According to LAK on r²SCAN geometries, an In atom (bonded to 5 O at 2.07 to 2.24 Å) in low-density amorphous structure of InGaZnO4 at 5.53 grams per cubic centimetre (sample 7, generated by quenching, no defect introduced) (remark: such values missed their lab check, which had only other elements; a learned potential made the glass) has a nuclear quadrupole interaction constant C_Q(¹¹⁵In) of 285 MHz. According to transition-state theory on optB88-vdW//r²SCAN+rVV10, benzoic acid adsorbed on a-Si3N4 with an areal density of 4.3 per nm² for NH2 and 4.3 per nm² for NH (in-plane cell area 1.16 nm², pressure of the gas 10 Pa) (remark: not checked against measurements; one patch of a glass that a learned potential made; the slab has a lower form) has a log10 θ_mol,eq (fractional, non-reactive) at 250 °C of -2.2. According to ωB97M-V//r²SCAN+rVV10, the reaction Mn* + 2 Cl* + Hhfac(g) → Mn vacancy + MnCl(hfac)(g) + HCl(g) at a top Mn atom (originally bonded to 5 Cl) on MnCl2(10-14) surface (surface unit cell of 1.58 nm²) (remark: r2SCAN+rVV10 missed its lab check on which materials etch) has an energy change of the overall reaction per etched atom of 2.85 eV. At the transition-state theory on rev-vdW-DF2//r²SCAN+rVV10 level, the reaction O-H* + Hf(OiPr)4 → O-Hf(OiPr)3* + iPrOH (Hf(OiPr)4 = tetraisopropoxohafnium) on a-SiO2 slab with 4.1 surface OH per nm² (in-plane cell area 1.45 nm², pressure of the gas 10 Pa) (remark: this method missed its lab check on sticking probabilities; a lower path may exist; one patch of a glass that a learned potential made; the slab has a lower form) shows an Arrhenius activation energy Ea with the adsorbed state as initial state, T = 250 °C of 0.28 eV, a decadic logarithm of the rate coefficient in s⁻¹ for reaction out of the adsorbed state at 250 °C of 9.5, a log10(k_rev/s⁻¹) at 250 °C of 5.8 and a log10 of the reaction probability at 250 °C of 0.0. At the rev-vdW-DF2 on r²SCAN+rVV10 geometries level, one Co atom on a perfect hexagonal SiO2 bilayer sheet without a substrate (remark: not checked against measurements) shows a cross-layer diffusion barrier starting at the landing site of 0.01 eV and an activation energy for penetration of the sheet from its lowest-energy site of 0.03 eV. According to ωB97X-D3(BJ), the product complex of the vapor-phase ligand redistribution RhCl3 + AlH3 → RhHCl2 + AlH2Cl (spin singlet) has a Rh–Al bond length (additional bond between the reactants) of 2.50 Å, a Rh–Al Mayer BO (additional inter-reactant bond) of 0.51, a Rh–H bond length (additional bond between the reactants) of 1.51 Å, a Rh–H Mayer BO (additional inter-reactant bond) of 0.81, a Cl–Al bond length (additional bond between the reactants) of 2.21 Å and a Cl–Al Mayer BO (additional inter-reactant bond) of 0.74. At the ωB97X-D3(BJ) level, gaseous CrO2H2 (name: dihydridodioxochromium) shows a ZPVE of 0.580 eV, a minimum harmonic frequency ω_min of 412 1/cm and a harmonic wavenumber of the highest-frequency mode of 2022 1/cm. According to PBEsol on r²SCAN geometries, an Na atom inserted into amorphous W4N (geometry-optimized from the largest cavities, site average) (remark: the same calculation in r2SCAN missed its lab check; a learned potential made the glass; the glass settled further at some sites; single hops understate the barrier to diffusion) has an activation energy of the lowest-barrier elementary jump of 2.46 eV and a solution energy at the easiest hop's saddle against bulk Na of 5.15 eV. According to optB88-vdW//r²SCAN+rVV10, the reaction HfCl4 → HfCl3* + Cl* at a full inhibitor layer of aniline (bound by aniline → C6H6N* + ½ H2; 2.6 per nm²), less one molecule per cell, on bare Mo(110) (1.54 nm² cell) (remark: not checked against measurements) has an ETS relative to the separated reactants of -2.31 eV, a reaction barrier from the adsorbed state of 0.26 eV, a ΔE‡ shift of the TS level by the inhibitor (inhibited − uninhibited, best site on each) of 0.45 eV and a reaction energy from the separated reactants to the adsorbed products of -2.46 eV. According to ωB97M-V//ωB97X-D3(BJ), gaseous CuCl (name: copper monochloride) has a Cu 4s component of the MO hosting the attached electron after geometry relaxation of the anion of 72 %, a Cl 3p component of the MO hosting the attached electron after geometry relaxation of the anion of 9 %, an added-electron orbital character not attributable to occupied free-atom shells (geometry-optimized anion) of 14 % and an rms radius of the added electron's orbital at the anion equilibrium geometry of 2.2 Å. According to TASK, an O vacancy near the interface of Al2O3 on GaN(0001) (3.2 Å into the amorphous Al2O3 from interface 2, the N face, (000-1), of GaN against Al2O3, at a site bonded to 3 Al) (remark: one site in one model; shallow levels aren't counted; includes a wider rearrangement of the stack; a lower structure may be missing) has a stable charge state at the VBM of GaN of 2 e and a stable charge state at the CBM of GaN of 0.00 e. According to r²SCAN+rVV10, perovskite-phase KTaO3 (epitaxial (001) film, -1% in-plane biaxial strain, P4mm symmetry) (remark: not checked against measurements) has an average distance from K to its bonded neighbors of 2.801 Å, a shortest K bond length of 2.787 Å, an effective coordination number (ECoN) of K of 12.0, a maximum displacement d_max of K from its ideal site of 0.03 Å, an average distance from Ta to its bonded neighbors of 1.979 Å and a shortest Ta bond length of 1.952 Å. At the scalar-relativistic MP2 level, a pair of neutral Mn and Nb atoms in vacuum (lowest-lying state found, central collision (b = 0), energy in the centre-of-mass frame) (remark: not checked against measurements; less sure, as one determinant describes the pair poorly; far from CCSD(T), as second order isn't enough) shows an internuclear separation at closest approach for E = 1 eV of 1.356 Å, an internuclear separation at closest approach for E = 3 eV of 1.337 Å, an internuclear separation at closest approach for E = 10 eV of 1.281 Å and an internuclear separation at closest approach for E = 30 eV of 1.170 Å. According to r²SCAN+rVV10, isolated K atom on free-standing monolayer 1H-MoS2 containing a tilt grain boundary of misorientation angle 21.8° made of 5- and 7-membered rings with Mo-Mo homoelemental bonds (where the atom settles on the sheet) (remark: this method missed its lab check) has an atom-to-midplane distance of the sheet of 3.54 Å. At the RPBE on r²SCAN+rVV10 geometries level, single Co atom on free-standing ML 1H-MoTe2 with one empty Te column (remark: the same calculation in r2SCAN+rVV10 missed its lab check) shows an E_bind at the most favourable binding site, free-atom reference, positive when bound of 2.83 eV, a transition-state energy for penetration relative to the free atom of -2.59 eV, an energy relative to an adatom on the pristine sheet at its deepest site of -1.20 eV and an ETS for penetration vs. adatom on the pristine sheet of -0.96 eV. According to a collision-limit estimate on PBE0-D3(BJ), the gas-phase reaction Hf(NHMe)(OMe)3 → Hf(OMe)3 + NHMe (remark: not checked against measurements) has a log₁₀ of the upper-bound high-pressure-limit rate coefficient in s⁻¹ at 200 °C of -21.5, a log₁₀ of the upper-bound high-pressure-limit rate coefficient in s⁻¹ at 300 °C of -14.1 and a log₁₀ of the upper-bound high-pressure-limit rate coefficient in s⁻¹ at 400 °C of -8.9.